At the optB88-vdW//rev-vdW-DF2 level, Me-amd* + NH3* → HMe-amd* + NH2* on the Ru(10-15) surface (HMe-amd: N,N'-dimethylacetamidine, Me-amd: N,N'-dimethylacetamidinate) (remark: not checked against measurements) shows a reaction energy for separately adsorbed reactants and products of -0.11 eV.

At the harmonic transition-state theory on rev-vdW-DF2 level, the reaction Ti(C2H5)I3* + H* → TiI3* + C2H6* on Al-terminated Al3Ti(110) (remark: this method missed its lab check on barriers) shows a log10 of the forward rate coefficient in s⁻¹ per surface site at 200 °C, for unit coverages of the reactants of 3.7, a log10 of the forward rate coefficient in s⁻¹ per surface site at 300 °C, for unit coverages of the reactants of 5.5, a log10 of the forward rate coefficient in s⁻¹ per surface site at 400 °C, for unit coverages of the reactants of 6.7 and a log10 of the reverse rate coefficient in s⁻¹ per surface site at 300 °C, for unit coverages of the reacting species of -0.8.

At the r2SCAN ΔSCF on r2SCAN+rVV10 geometries level, an F atom (in F5Mo; bonded to Mo, and to Si of the surface; one of 2 alike) of reacted MoF6 (split into F4Mo (on Ni and Si) and 2 × F (on Si)) on bare NiSi (010) substrate (Pnma axes, b < a, c) (coverage 0.89 per nm²) (remark: not checked against measurements; the thin slab distorts; the surface is metastable, as it has a lower form; other products may be lower) shows a F 1s BE shift (after adding the work function of the surface without adsorbates, reference: F attached to Mo in MoF6 vapor) of -3.35 eV, an initial-state contribution to the F 1s core-level shift relative to F bonded to Mo in gas-phase MoF6, with the work function of the adsorbate-free surface added of -0.94 eV and a screening term in ΔEB(F 1s) relative to Mo-bound F in MoF6(g), with the adsorbate-free work function φ added to the Fermi-referenced EB of -2.41 eV.

At the B3LYP-D4/C-PCM level, transition state 2 of the Si(OH)3-NHBH2 + HF2⁻ reaction in aqueous solution (Si–N scission, cluster model of SiBN) (3 further explicit waters, etchant at 1 mol/L, associative path; at this point: H transfer) shows a d(Si–N) for the bond to the leaving group of 1.910 Å and a magnitude of the unstable-mode frequency of 570 1/cm.

According to HSE06, Be migration by the interstitial mechanism in InGaZnO4 [P2/m] (with its cations ordered, path: the lowest for long-range travel along one line, charge +2) (remark: a rival form or path lies close; not checked against measurements) has a lowest principal value of the migration dipole tensor, P_saddle − ⟨P_ground⟩ with the ground state averaged over its orientations (positive when it dilates the lattice) of -0.7 eV, an intermediate principal component of the activation elastic dipole, saddle point minus orientation-averaged ground state (positive if it expands the crystal) of 6.3 eV and a highest principal value of the activation elastic dipole tensor (saddle point minus orientation-averaged ground state, positive for expansion) of 7.1 eV.

At the PBEsol level, Hf0.5Zr0.5O2 (polar orthorhombic, Pca2_1) co-doped with Al on 6.25% and Sc on 6.25% of cation sites, with charge-compensating vacancies on 3.12% of the O sublattice (stress-free, one quasi-random Hf14Zr14Al2Sc2O62 cell, uniform polarization reversal with oxygen crossing the cation planes, through Pbcm) (remark: the same calculation in r2SCAN+rVV10 missed its lab check; a more distorted form of the stress-free polar phase is lower; real films switch at far lower fields) shows a theoretical intrinsic coercivity from the steepest slope of the polarization-reversal path, forward of 15.8 MV/cm and an Ec,int from the path's maximum slope, backward direction of 14.8 MV/cm.

According to a collision-limit estimate on CCSD(T)//PBE0-D3(BJ), the gas-phase reaction SnMe3(OSiMe3) → SnMe3 + OSiMe3 (remark: not checked against measurements) has an upper bound on log10(k∞/s⁻¹) at 200 °C of -28.6, an upper bound on log10(k∞/s⁻¹) at 300 °C of -20.2 and an upper bound on log10(k∞/s⁻¹) at 400 °C of -14.3.

According to optB88-vdW//rev-vdW-DF2, the surface reaction SiHF_ads → SiF_ads + H_ads on single-crystal Mo(110) (remark: the same calculation in rev-vdW-DF2 missed its lab check) has an activation energy (Ea) relative to the adsorbed reactant state of 0.12 eV.

At the HSE06-D3(BJ)//r2SCAN+rVV10 level, the reaction Mg* + 2 F* + HNMe2(g) → Mg vacancy + MgF(NMe2)(g) + HF(g) at a top Mg atom (originally bonded to 5 F) on (110) facet of MgF2 (1.58 nm² cell) (remark: r2SCAN+rVV10 missed its lab check on which materials etch) shows a total reaction energy per atom removed of 7.33 eV.

At the ωB97M-V//ωB97X-D3(BJ) level, the NNN + H⁺ dissociation channel of isolated HN3⁺ (parent molecule: hydrazoic acid) (remark: not checked against measurements) shows a ΔE_diss(0 K) of 6.64 eV.

At the rev-vdW-DF2 level, tungsten adatoms on the (110) face of tungsten (1.14 nm² cell) (remark: at best metastable in rev-vdW-DF2; a forced packing, past saturation) shows a work function at an adsorbate density of 14.9 nm⁻² of 4.56 eV and a mean Bader charge per adsorbate at 14.9 per nm² of -0.06 e.

At the r2SCAN+rVV10 level, a free-standing (011) slab of polar orthorhombic (Pca21) HfO2 with 8 cation layers (polar axis c, with 4 H2O taken up on each face per 37 Å² cell) (remark: not checked against measurements) shows a polar displacement at the film center normalized to the bulk value (along the bulk polar direction) of 68 %, a modulus of the in-plane polar displacement uIP (cations relative to anions, slab centre) of 0.203 Å and a cation off-centering with respect to the anion sublattice in the middle of the film, toward the positive face of 0.073 Å.

At the ωB97M-V//ωB97X-D3(BJ) level, the pre-reaction complex of the gas-phase protolysis WOCl4 + H2O2 → WO(OOH)Cl3 + HCl (singlet) (remark: not checked against measurements) shows a H(298 K) − ΣH(free reactants, 298 K) of -59.9 kJ/mol.

At the r²SCAN level, one C atom captured by the Sc monovacancy in scandium trialuminide [Pm-3m] (C next to 4 Al and 1 Sc) shows a partial charge on carbon from Bader analysis of -3.08 e and a QTAIM atomic basin volume of C of 20.7 Å3.

According to r2SCAN+rVV10, one Ni atom on free-standing monolayer 1H-MoSe2 with two Se vacancies, one in each face and as close as they can be (remark: not checked against measurements; the top is a crossing of two electronic states) has a barrier to cross the sheet from its landing position of 1.36 eV.

According to B3LYP-D4/C-PCM, aqueous-phase SiH(NH2)2-SiH3 (before any attack on the bond shown by the dash) has a length of the Si–Si bond to the leaving group of 2.348 Å.

According to LDA, rutile TiO2 with 2 Y for Ti and 1 O vacancy in 8 formula units (lowest arrangement found, stress-free, space group Imm2, the ideal rutile cell's axes a ≤ b) (remark: the same calculation in r2SCAN+rVV10 missed its lab check; undoped rutile TiO2 comes out much too soft) has a soft TO mode frequency for E ∥ a of 251 1/cm, a frequency of the soft mode polarized along b of 251 1/cm, a soft-mode frequency along the c axis of 131 1/cm, a soft-mode fraction of the ionic dielectric constant along a of 0.30, a Δε_soft/ε_ion along b of 0.30 and a relative contribution of the soft mode to the lattice dielectric constant along c of 0.21.

According to r2SCAN-D4//PBE0-D3(BJ), the gas-phase reaction TaCl5 + H2S → TaCl4(SH) + HCl (remark: not checked against measurements) has a 298 K reaction enthalpy of 26.0 kJ/mol.

At the ωB97X-D3(BJ) level, gaseous FeOBr2 (name: dibromooxoiron) shows a charge on the Fe atom from Hirshfeld population analysis (HPA) of 0.47 e, a charge on the O atom from Hirshfeld population analysis (HPA) of -0.21 e, a charge on each bromine atom by Hirshfeld partitioning of -0.13 e, a net Hirshfeld spin population at the Fe site of 3.18, a net Hirshfeld spin population at the O site of 0.51 and a Hirshfeld spin population per Br atom of 0.15.

At the PBE0-D3(BJ)//ωB97X-D3(BJ) level, gaseous IrMeF⁻ (singlet, rearranged, anion of: fluoro(methyl)iridium) (remark: a ground state's spin is unsure) shows a ΔE(singlet → triplet) excluding zero-point energy of 0.07 eV.

According to rev-vdW-DF2, cobalt atom replacing hafnium in a free-standing 1T-HfS2 monolayer (remark: a carrier spreads over the cell; its spin or shape changed in this method; such values missed their lab check) has a donor level (1+/0) above Ev of -0.42 eV, a donor level (1+/0) below Ec of 1.64 eV, a defect level ε(+1/0) with respect to the vacuum level of -6.94 eV, an acceptor level (0/1−) above Ev of 0.22 eV, an acceptor level (0/1−) below Ec of 1.00 eV and a defect level ε(0/-1) with respect to the vacuum level of -6.30 eV.

At the HSE06 level, a Si dangling bond (backed by three C) near the interface of Al2O3 on 4H-SiC(0001) (0.8 Å into the 4H-SiC from interface 1, the Si face, (0001), of 4H-SiC against Al2O3, total charge +1, reaction: Si-H + H in a bond of the channel → bare Si + H2) (remark: one path at one site in one model; an end point may not be fully relaxed; more than one step, with one saddle converged; the path dips below its end; this method missed its lab check) shows a reverse barrier of 0.48 eV.

At the scalar-relativistic PBE0 level, a pair of neutral Cs and Ta atoms in vacuum (lowest electronic state found, relative to the separate atoms) (remark: not checked against measurements; lacks spin-orbit coupling, which matters here) shows a potential energy of interaction with the atoms 2 Å apart of 5.627 eV, a potential energy of interaction with the atoms 2.2 Å apart of 2.292 eV, a potential energy of interaction with the atoms 2.4 Å apart of 0.678 eV, a potential energy of interaction with the atoms 2.6 Å apart of -0.180 eV and a potential energy of interaction with the atoms 2.8 Å apart of -0.630 eV.

According to HISS + transition-state theory with a kT/h prefactor, a regular O atom near the interface of amorphous Al2O3 on amorphous InGaZnO4 (6.6 Å into the amorphous InGaZnO4 from interface 2, total charge +1, reaction: O-H → H on another O, sought towards the channel's middle) (remark: one path at one site in one model; may include a change elsewhere in the stack; not checked against measurements) has a log10(kf/s⁻¹) with zero-point energy correction at 125 °C of -5.4 and a log10(kf/s⁻¹) with zero-point energy correction at 400 °C of 2.3.